Simulation summary

H interstitial in amorphous In-La-O (In:La = 5:1), averaged over sites by r2SCAN + transition-state theory (remark: a learned potential made the glass; not checked against measurements) => log10 of the hop rate (s⁻¹) for the lowest-barrier H jump between metal atoms, charge state -1, 100 °C 5.3, log10 of the hop rate (s⁻¹) for the lowest-barrier H jump between metal atoms, charge state -1, 250 °C 7.5, log10 of the hop rate (s⁻¹) for the lowest-barrier H jump between metal atoms, charge state -1, 400 °C 8.7
reaction NiCp(NO)* → Ni(cyclo[CCHCHCHCH])(NO)* + H* on Ni-terminated δ-Ni2Si(100) (axes b < a < c) precovered with 15.3 Si per nm², simulation cell of 1.05 nm² in the surface plane by RPBE//rev-vdW-DF2 (remark: this method puts whole depositions too far uphill; the surface itself rearranges; an adsorbed state may be short-lived) => energy change of the surface reaction, each species adsorbed on its own -0.07 eV
4H-SiC(0001):OH, with a 1:1 ratio of OH to top-layer Si atoms, ordered monolayer of the aminosilane C15H36N2Si (O-H* + R-SiMe2(NMe2) → O-SiMe2R* + HNMe2, R = 11-aminoundecyl), coverage 2.04 molecules nm⁻², 1 per surface cell by rev-vdW-DF2 (remark: this kind of calculation missed its lab check; on the hexagonally stacked one of this polytype's two terraces; such changes were mostly too negative; the uncoated slab has two close forms, which differ in work function) => surface-dipole contribution to the work function change on coating (vacuum-level step, no band bending) -0.21 eV
a-InGaO (In:Ga = 1:5), Ga atom (bonded to 4 O; 3.65 Å from the defect) at an O vacancy holding one H (charge -1; as H on metal; the missing O was bonded to 1 In and 2 Ga; nearest metals Ga at 1.6 Å, Ga at 2.0 Å, In at 2.2 Å, Ga at 3.3 Å and Ga at 3.3 Å) by r2SCAN (remark: not checked against measurements; a learned potential made the glass; metals trap two of the electrons, and in HSE06 such forms are almost never as stable as charge +1; without the cell's charged background, about 0.2 eV higher per unit of positive charge; with the core hole its sign may differ) => initial-state Ga 1s binding energy relative to the average for gallium in the defect-free film -0.03 eV, change in the atom's initial-state Ga 1s binding energy on introducing the defect -0.01 eV
a-GaZnO (Ga:Zn = 1:5), 10 O atoms (those within 4 Å of the defect) at interstitial H (charge -1; as H on metal; nearest metals Zn at 1.6 Å, Zn at 1.7 Å, Ga at 3.3 Å, Zn at 3.4 Å and Zn at 3.5 Å) by r2SCAN (remark: not checked against measurements; a learned potential made the glass; usually not the lowest form at this charge; includes a lasting rearrangement of the glass; without the cell's charged background, about 0.2 eV higher per unit of positive charge) => average O 1s XPS binding-energy shift (initial-state approximation, referenced to the same atoms without the defect) 0.09 eV
a-La2O3, reaction La-O + H2O → La-OH + H-O of one molecule with one La-O bond, mean of representative bonds, n = 2 by rev-vdW-DF2 on r2SCAN+rVV10 geometries (remark: the same calculation in r2SCAN+rVV10 missed its lab check on reaction energies; a learned potential made the glass; the search is unsure in glasses with a metal; many such bonds gave no path; at some sites the attacked bond doesn't fully break; at some sites the search may have missed a lower form) => reaction energy ΔE referenced to the isolated molecule and the bare glass, negative if favorable -0.91 eV
niobium interstitial in amorphous Ta50N32O18, initial guess: largest voids, structure relaxed, mean across sites by RPBE on r2SCAN geometries (remark: the same calculation in r2SCAN missed its lab check; a learned potential made the glass; the glass settled further at some sites; single hops understate the barrier to diffusion) => smallest single-jump activation barrier 0.83 eV, solution energy at the transition state of the lowest-barrier hop (bulk Nb reference) 1.61 eV
a-GaZnO (Ga:Zn = 1:2), O atom (bonded to 1 Ga and 2 Zn; 3.11 Å from the defect) at an O vacancy (charge 0; the missing O was bonded to 1 Ga and 2 Zn; nearest metals Zn at 1.6 Å, Zn at 1.6 Å, Ga at 1.6 Å, Zn at 3.3 Å and Zn at 3.4 Å) by r2SCAN (remark: such values missed their lab check; a learned potential made the glass; the sign means little, as η is near 1) => ¹⁷O quadrupolar coupling constant C_Q -3.78 MHz, electric field gradient asymmetry parameter 0.91
Al(Me-amd)(CH3) adsorbed on Al/Cu-terminated η2-CuAl(001) (axes b < c < a), Me-amd: N,N'-dimethylacetamidinate by r2SCAN+rVV10//rev-vdW-DF2 (remark: the same calculation in rev-vdW-DF2 missed its lab check) => reaction energy to form it from solid aluminum and gaseous CH4, NH3 and H2 2.46 eV
hydroxylated anatase TiO2(001) at a terminal OH coverage of 4.7 nm⁻², Ti atom (in HI2OTi; bonded to O and 2 I, and to 2 O of the surface) of the adsorbed product of the step O-TiI3* + H2O → O-TiI2(OH)* + HI (earlier: TiI4 binds at O-H and loses I as HI), θ = 0.78 nm⁻² by r2SCAN ΔSCF on r2SCAN+rVV10 geometries (remark: not checked against measurements; the real surface's full reconstruction is left out; the product may have lower forms; less sure for a transition metal in a compound) => core-level Ti 2p3/2 binding-energy shift (relative to Ti bonded to 4 I in gaseous titanium tetraiodide) -0.47 eV, initial-state part of the Ti 2p3/2 shift (relative to Ti bonded to 4 I in gaseous titanium tetraiodide) 0.14 eV, final-state (screening) part of the Ti 2p3/2 shift (relative to Ti bonded to 4 I in gaseous titanium tetraiodide) -0.61 eV
a-InZnO (In:Zn = 2:1), In atom (with a share of the trapped electrons; neighbours O at 2.08, 2.09, 2.13 and 2.33 Å; nearest metal In at 2.89 Å; 1.95 Å from the defect) at an O vacancy with one H 3.3 Å away (charge -1; as H on metal; the missing O was bonded to 3 In and 1 Zn; the metals nearest to the vacant site are In at 1.8 Å, In at 1.9 Å, In at 2.0 Å, In at 3.4 Å and In at 3.5 Å) by LAK ΔSCF on r2SCAN geometries (remark: not checked against measurements; a learned potential made the glass; metals trap two of the electrons, and in HSE06 such forms are almost never as stable as charge +1; without the cell's charged background, about 0.2 eV higher per unit of positive charge) => In 3d core-level binding energy shift relative to the In average in the defect-free film -0.40 eV
a regular Zr-O bond near the interface of orthorhombic Hf0.5Zr0.5O2(100) on amorphous SiO2, 0.6 Å into the orthorhombic Hf0.5Zr0.5O2 from interface 1, total charge 0, reaction: Zr-O + H2 → Zr-H + H-O by r2SCAN + harmonic transition-state theory (remark: one path at one site in one model; only H's modes are counted, with one too many at the saddle; no tunnelling; not checked against measurements) => forward H/D kinetic isotope effect at 125 °C 1.0, forward H/D kinetic isotope effect at 400 °C 1.2, deuterium kinetic isotope effect (kH/kD) for the backward reaction at 125 °C 2.1, deuterium kinetic isotope effect (kH/kD) for the backward reaction at 400 °C 1.5
RhAl [Pm-3m], randomly placed F atoms on Rh sites, 11.8 per 100 lattice sites, or 24% of the Rh sites, atoms at rest, averaged over directions by r2SCAN + Kubo-Greenwood on PBEsol geometries (remark: the lattice partly rebuilt itself on relaxing) => residual (zero-temperature) resistivity 179 μΩ·cm, concentration-normalised residual resistivity of the defects 15 μΩ cm per % of sites
a-SiO2 (4.1 OH/nm²), band of the Si-O stretch of O bonded to Hf and Si (mixed with the symmetric Hf-O stretch of O bonded to Hf and Si; the highest in wavenumber of 3 such; one mode per cell) at the reacting site after the step O-H* + (O)2HfCl2* → (O)3HfCl* + HCl (earlier: HfCl4 binds at O-H and loses Cl as HCl, then the grafted group loses Cl as HCl to another O-H), lateral cell size 1.5 nm² by PBEsol (remark: such values missed their lab check in r2SCAN+rVV10; one small patch, and a learned potential made the glass; the product may have lower forms) => ν̃_harm 1070 cm^-1
hexagonal C1 Mo1 [P-6m2], vacancy-assisted palladium migration, at a Mo lattice site with a paired Mo vacancy, rich limits bounded by the pure elements or by spontaneously forming vacancies, no competing compounds included by PBEsol on r2SCAN geometries (remark: the same calculation in r2SCAN missed its lab check; diffusion in real samples may be far faster) => activation energy of diffusion with equilibrium vacancies, Mo-rich 8.95 eV, activation energy of diffusion with equilibrium vacancies, C-rich 8.50 eV
Br-terminated Si(111) (one Br per surface Si atom), etch step (*Si)3SiBr + NH3(g) → (*Si)3Si(NH2) + HBr(g) (NH3 replacing Br), periodic slab with a lateral area of 1.15 nm² by transition-state theory on r2SCAN+rVV10 (remark: this method missed its lab check on barriers) => base-10 logarithm of the reaction rate in s⁻¹ per unoccupied site, starting from the gaseous reactant at 1 Torr and 25 °C -23.1, base-10 logarithm of the reaction rate in s⁻¹ per unoccupied site, starting from the gaseous reactant at 1 Torr and 250 °C -12.6, base-10 logarithm of the reaction rate in s⁻¹ per unoccupied site, starting from the gaseous reactant at 1 Torr and 600 °C -7.0, log₁₀ of the surface reaction rate constant k (s⁻¹) from the adsorbed state at 25 °C -16.8
(V_O + F) near the interface of amorphous SiO2 with overlying monoclinic HfO2(001), 0.6 Å into the a-SiO2 from interface 1 by r2SCAN (remark: one site in one model; shallow levels aren't counted; includes a wider rearrangement of the stack; its depth differs with its charge) => preferred charge state with EF at the top of the valence band of monoclinic HfO2 1 e, q_stable (EF at CBM of m-HfO2) -1 e
cubic BAs, silver dopant on a boron site by HSE06 => r_min(Ag–As), charge state q = +1 2.35 angstrom, silver displacement from the lattice site in the +1 charge state 0.09 angstrom, r_min(Ag–As), charge state q = 0 2.33 angstrom, silver displacement from the lattice site in the 0 charge state 0.07 angstrom, r_min(Ag–As), charge state q = -1 2.32 angstrom, silver displacement from the lattice site in the -1 charge state 0.08 angstrom
an O dangling bond (backed by one Si) with Cl in place of the O near the interface of SiO2 on Si0.5Ge0.5(001) strained to Si, 5.5 Å into the amorphous SiO2 from interface 1 by HSE06 (remark: one site in one model) => total spin magnetic moment (q = 0) 0.00 Bohr magnetons, shortest bond length of the Cl atom, to Si, charge state 0 2.029 angstrom, q_IAO(Cl), charge state 0 -0.31 e
bare Cu(111), surface Cu atom (bonded to H and 9 Cu, and to Si of the adsorbate; 0.1 Å above the adsorbate-free surface's top heavy atom; one of 2 alike) beside intact adsorbed SiH2Me2, coverage 1.14 per nm² by r2SCAN ΔSCF on r2SCAN+rVV10 geometries (remark: its lab check passed, but had no case like this) => binding energy of the Cu 2p3/2 photoemission line (zero at the Fermi level, calibrated using one measured line) 933.33 eV, Cu 2p3/2 chemical shift referenced to the substrate's own Cu 2p3/2 line 0.53 eV, ΔBE_initial(Cu 2p3/2) vs. substrate peak 0.75 eV, ΔBE_final(Cu 2p3/2) vs. substrate peak -0.22 eV
adlayer of CH3 on Al-terminated D023-ZrAl3(110), simulation cell of 1.47 nm² in the surface plane by rev-vdW-DF2 => work function for an areal density of 8.2 adsorbates per nm² 4.44 eV, q_Bader per adsorbate (average, 8.2 nm⁻²) -0.71 e, work function for an areal density of 9.5 adsorbates per nm² 4.45 eV, q_Bader per adsorbate (average, 9.5 nm⁻²) -0.71 e
a-Y2Si2O7, one He atom, at one cell's bottleneck, in a ring of 3 Y and 3 O atoms, centred 1.88 Å from the nearest atom of the undisturbed glass, closest contact He to O 2.09 Å by r2SCAN on r2SCAN+rVV10 geometries (remark: not checked against measurements; a learned potential made the glass; bonds of the glass change) => ETS − E_gas for permeation (TS: highest point of the easiest path through the glass, gas: free-gas reference state) 1.27 eV, activation energy for diffusion, from the most stable site to the top of the easiest path through the glass 1.17 eV
cubic Al3 As4 In1 [P-43m], interstitial iron atom, ordered alloy by HSE06 => r_min(Fe–As), charge state q = +2 2.46 angstrom, r_min(Fe–As), charge state q = +1 2.38 angstrom, r_min(Fe–As), charge state q = 0 2.42 angstrom
orthorhombic C1 Mo2 [Pbcn], tantalum dopant on a molybdenum site, chemical-potential range limited by precipitation of the pure elements or by vacancies forming spontaneously, without other compounds as competing phases by optB86b-vdW on r2SCAN geometries (remark: not checked against measurements) => dissolution energy of Ta from bulk Ta (Mo-rich) -0.78 eV, dissolution energy of Ta from bulk Ta (C-rich) -1.06 eV